With r²SCAN+SOC, we obtain for IrRh2Al3 (110) [#123] (8.4 Å thick film) a work function of 4.98 eV.

Calculations on substitutional La on the Hf site (La_{Hf}) (site 3 of 3) in ordered Hf0.75Ti0.25O2 [#6] (site fraction 1/12) with r2SCAN (remark: doubtful: two programs disagree under PBEsol) yield an energy of substitution of 3.31 eV.

With PBEsol, we obtain for Ba4ZnO [Cmcm] an atomic volume of 41.6 A^3/atom.

With r²SCAN+D3(BJ), we obtain for a two-dimensional crystal of Hf2VS4Se2 [#12] (1-layer-thick film) an average nearest-neighbor distance of 2.475 Å, a thickness between the outermost atoms of 3.165 Å, a unit-cell edge length a of 3.606 Å and a unit cell dimension b of 18.49 Å.

Calculations on ordered In0.2Al0.8N (100) [#82] (3.5 Å thick film) with HISS yield an ionisation energy of 6.72 eV.

With MVS, we obtain for Ni2H (10-11) [#164] (9.6 Å thick film) a magnetization M of 0.39 μ_B/atom.

Calculations on neutral interstitial S (S_{i}) in KTaS5 [#14] (supercell size: 56 atoms) with r²SCAN+SOC yield a calculated maximum bandgap in the neighbourhood of the Fermi energy of 1.618 eV and a calculated electronic gap between occupied and empty levels of 1.618 eV.

With r2SCAN, we obtain for substitutional Li on the Ru site (Li_{Ru}) in B20 RuGe (site fraction 1/16) a unit-cell edge length a of 4.848 Å, a ⟨dNN⟩ (dopant site, 13-fold coordination) of 2.751 Å and a ΔV_atom/V_atom of -0.532 %.

With PBEsol, we obtain for Ta at a substitutional site (Ta_{Ir}) in face-centered cubic Ir (site fraction 1/27) a N(E) within ~0.4 eV of EF of 0.858 states/eV per atom.

With r2SCAN, we obtain for the (11-20) surface of Hg2Zn3SeTe4 [R3m] (8.7 Å film) a surface formation energy of 0.22 J/m2.

With r²SCAN+D3(BJ), we obtain for a neutral vacancy on the P sublattice (V_{P}) (site 4 of 6) in In5GaP6 [#8] (36-atom supercell, referenced to the pure elements) an E_form of 3.15 eV.

Calculations on LaIrZn [#62] with HSE06 (remark: doubtful: it includes the strain energy of another functional's geometry) yield a heat of formation of -0.67 eV/atom.